First-principles data

We ran r2SCAN+D3(BJ)-ATM on the (110) facet of RuMo2Ti2 (space group I4/mmm, no. 139) (slab thickness = 6.5 Å) and found that its surface energy σ is 3.01 J/m2.
When the (10-10) facet of Cu2Pd6Ge (space group P-62m, no. 189) (slab thickness = 12.5 Å) is calculated with r²SCAN, the surface energy σ is 1.48 J/m2.
When the (10-10) facet of In3Sb2 (space group P-3m1, no. 164) (slab thickness = 8.5 Å) is calculated with HSE (remark: doubtful: it includes the strain energy of another functional's geometry), the surface energy σ is 0.39 J/m2.
When the (110) facet of SnIrHf (space group F-43m, no. 216) (slab thickness = 8.9 Å) is calculated with GGA-PBEsol, the surface energy σ is 1.72 J/m2.